First-principles data

* amorphous indium gallium zinc oxide with an atomic ratio of In:Ga:Zn = 2:1:1, metal with a share of the trapped electrons at interstitial H (charge -1; with two electrons trapped on metals): LAK on r2SCAN geometries (remark: such values missed their lab check, which had only other elements; a learned potential made the glass; most sites may ionize in a larger cell; some sites aren't minima in HSE06; most sites include a lasting rearrangement of the glass; most sites are probably less stable than at charge +1) mean absolute nuclear quadrupole coupling constant C_Q of indium-115 across 36 sites where that atom is indium 280 MHz, ¹¹⁵In quadrupole coupling e²qQ/h (C_Q), smallest magnitude among 36 sites occupied by In 130 MHz, ¹¹⁵In C_Q magnitude (max. of 36 In sites) 519 MHz, 1σ dispersion in the magnitude of C_Q (e²qQ/h) for ¹¹⁵In over 36 indium sites 94 MHz, average absolute ¹¹⁵In quadrupole coupling constant C_Q for the 9 sites where In is bonded to 3 O 332 MHz, average absolute ¹¹⁵In quadrupole coupling constant C_Q for the 20 sites where In is bonded to 4 O 268 MHz
* amorphous indium gallium zinc oxide with an atomic ratio of In:Ga:Zn = 3:2:1, metal atom (of those within 4 Å) whose 1s level changes most at an O vacancy (charge +2): HSE06 on r2SCAN geometries (remark: such values missed their lab check, which had only other elements; a learned potential made the glass) mean absolute nuclear quadrupole coupling constant C_Q of indium-115 across 4 sites where that atom is indium 291 MHz, ¹¹⁵In quadrupole coupling e²qQ/h (C_Q), smallest magnitude among 4 sites occupied by In 202 MHz, ¹¹⁵In C_Q magnitude (max. of 4 In sites) 352 MHz, 1σ dispersion in the magnitude of C_Q (e²qQ/h) for ¹¹⁵In over 4 indium sites 67 MHz
* amorphous indium gallium oxide with an atomic In:Ga ratio of 3:1, metal atom (of those within 4 Å) whose 1s level changes most at an O vacancy (charge +2): LAK on r2SCAN geometries (remark: such values missed their lab check, which had only other elements; a learned potential made the glass; some sites include a lasting rearrangement of the glass) mean absolute nuclear quadrupole coupling constant C_Q of indium-115 across 12 sites where that atom is indium 229 MHz, ¹¹⁵In quadrupole coupling e²qQ/h (C_Q), smallest magnitude among 12 sites occupied by In 91 MHz, ¹¹⁵In C_Q magnitude (max. of 12 In sites) 410 MHz, 1σ dispersion in the magnitude of C_Q (e²qQ/h) for ¹¹⁵In over 12 indium sites 98 MHz, average absolute ¹¹⁵In quadrupole coupling constant C_Q for the 7 sites where In is bonded to 5 O 248 MHz, average absolute ¹¹⁵In quadrupole coupling constant C_Q for the 3 sites where In is bonded to 6 O 127 MHz
* underdense amorphous InGaZnO4 of density 5.53 g/cm³, metal with a share of the trapped electrons at an O vacancy holding one H (charge -1; with two electrons trapped on metals): DFT-r2SCAN (remark: such values missed their lab check, which had only other elements; a learned potential made the glass; some sites may ionize in a larger cell; some sites aren't minima in HSE06; some sites include a lasting rearrangement of the glass; most sites are probably less stable than at charge +1) mean absolute nuclear quadrupole coupling constant C_Q of indium-115 across 26 sites where that atom is indium 334 MHz, ¹¹⁵In quadrupole coupling e²qQ/h (C_Q), smallest magnitude among 26 sites occupied by In 162 MHz, ¹¹⁵In C_Q magnitude (max. of 26 In sites) 567 MHz, 1σ dispersion in the magnitude of C_Q (e²qQ/h) for ¹¹⁵In over 26 indium sites 115 MHz, average absolute ¹¹⁵In quadrupole coupling constant C_Q for the 10 sites where In is bonded to 3 O 367 MHz, average absolute ¹¹⁵In quadrupole coupling constant C_Q for the 11 sites where In is bonded to 4 O 276 MHz
* amorphous indium gallium oxide with an atomic In:Ga ratio of 1:1, metal with a share of the trapped electrons at interstitial H (charge -1; with two electrons trapped on metals): HSE06 on r2SCAN geometries (remark: such values missed their lab check, which had only other elements; a learned potential made the glass; some sites may ionize in a larger cell; some sites aren't minima in HSE06; most sites include a lasting rearrangement of the glass; most sites are probably less stable than at charge +1) average absolute ¹¹⁵In quadrupole coupling constant C_Q for the 8 sites where In is bonded to 5 O 272 MHz
* amorphous indium gallium zinc oxide with an atomic ratio of In:Ga:Zn = 1:1:2, metal with a share of the trapped electrons at an O vacancy holding one H (charge -1; with two electrons trapped on metals): LAK on r2SCAN geometries (remark: such values missed their lab check, which had only other elements; a learned potential made the glass; most sites may ionize in a larger cell; most sites include a lasting rearrangement of the glass; most sites are probably less stable than at charge +1) mean absolute nuclear quadrupole coupling constant C_Q of indium-115 across 14 sites where that atom is indium 292 MHz, ¹¹⁵In quadrupole coupling e²qQ/h (C_Q), smallest magnitude among 14 sites occupied by In 142 MHz, ¹¹⁵In C_Q magnitude (max. of 14 In sites) 472 MHz, 1σ dispersion in the magnitude of C_Q (e²qQ/h) for ¹¹⁵In over 14 indium sites 105 MHz, average absolute ¹¹⁵In quadrupole coupling constant C_Q for the 3 sites where In is bonded to 3 O 355 MHz, average absolute ¹¹⁵In quadrupole coupling constant C_Q for the 9 sites where In is bonded to 4 O 304 MHz
* amorphous In-Ga-Zn oxide (In:Ga:Zn = 5:1:6), metal with a share of the trapped electrons at interstitial H (charge -1; with two electrons trapped on metals): HSE06 on r2SCAN geometries (remark: such values missed their lab check, which had only other elements; a learned potential made the glass; most sites may ionize in a larger cell; some sites aren't minima in HSE06; most sites include a lasting rearrangement of the glass; most sites are probably less stable than at charge +1) mean absolute nuclear quadrupole coupling constant C_Q of indium-115 across 17 sites where that atom is indium 325 MHz, ¹¹⁵In quadrupole coupling e²qQ/h (C_Q), smallest magnitude among 17 sites occupied by In 175 MHz, ¹¹⁵In C_Q magnitude (max. of 17 In sites) 424 MHz, 1σ dispersion in the magnitude of C_Q (e²qQ/h) for ¹¹⁵In over 17 indium sites 62 MHz, average absolute ¹¹⁵In quadrupole coupling constant C_Q for the 9 sites where In is bonded to 3 O 342 MHz, average absolute ¹¹⁵In quadrupole coupling constant C_Q for the 8 sites where In is bonded to 4 O 306 MHz